Computed values

crystal & functional & remark & bond dissociation energy at 0 K [eV] \\
\hline
gas-phase dissociation Zr(OMe)3(OSiMe3) → Zr(OMe)2(OSiMe3) + OCH3 & B2GP-PLYP-D3(BJ)//ωB97X-D3(BJ) & not checked against measurements & 4.96 \\